With GGA-PBEsol, we obtain for a neutral In monovacancy (VIn) in Ag3CuIn8 (P422) (24-atom cell, μ_i = μ_i(pure element)) a formation energy of 0.86 eV.
With N12, we obtain for a neutral Ru monovacancy (VRu) in Ti3RuCu2 (P4/mmm) (24-atom cell, μ_i = μ_i(pure element)) (remark: doubtful: it includes the strain energy of another functional's geometry) a formation energy of 2.69 eV.
With r²SCAN, we obtain for a neutral Sb-on-S antisite (3-fold site) in a sheet of Sb2S3 (30-atom cell, Sb-rich) (remark: doubtful: it includes the strain energy of another functional's geometry) a formation energy of 1.35 eV.
With GGA-PBEsol, we obtain for a neutral N antisite on the C site (NC) (site 2 of 2) in Ti8C4NO3 (R-3m) (32-atom cell, μ_i = μ_i(pure element)) a formation energy of -1.80 eV.
Calculations on a neutral Ag monovacancy (VAg) in Pd4Ag (R-3m) (35-atom cell, Pd-rich growth conditions) with HSE (remark: doubtful: it includes the strain energy of another functional's geometry) yield a formation energy of 0.96 eV.
Calculations on a neutral Te monovacancy (VTe) in KBiSTe (R3m) (28-atom cell, μ_i = μ_i(pure element)) with LDA (remark: doubtful: it includes the strain energy of another functional's geometry) yield a formation energy of 1.91 eV.
With HSE, we obtain for a neutral Si monovacancy (VSi) (site 3 of 4) in ordered Sn0.0625Si0.4375Ge0.5 (Amm2) (48-atom cell, μ_i = μ_i(pure element)) (remark: doubtful: it includes the strain energy of another functional's geometry) a formation energy of 3.74 eV.
Calculations on a neutral Zn vacancy (site 1 of 3) in Au4Zn3In (P4/mmm) (32-atom cell, from the pure elements) with LDA (remark: doubtful: it includes the strain energy of another functional's geometry) yield a formation energy of 1.40 eV.
Calculations on a neutral Ge-on-Rh antisite in YRhGe (Pnma) (24-atom cell, from the pure elements) with HSE (remark: doubtful: it includes the strain energy of another functional's geometry) yield a formation energy of 1.81 eV.
Calculations on neutral B at an interstitial site (B_i) in U3Si2C2 (I4/mmm) (35-atom cell, μ_i = μ_i(pure element)) with SevenNet-0 (machine-learned potential) yield a formation energy of 0.59 eV.
With PBEsol+D4, we obtain for a neutral N vacancy in NpN (Fm-3m) (32-atom cell, N-rich) a formation energy of 3.99 eV.
Calculations on a neutral Rb monovacancy (VRb) in rubidium uranate (I4/mmm) (35-atom cell, μ_i = μ_i(pure element)) with TM (remark: doubtful: it includes the strain energy of another functional's geometry) yield a formation energy of 4.09 eV.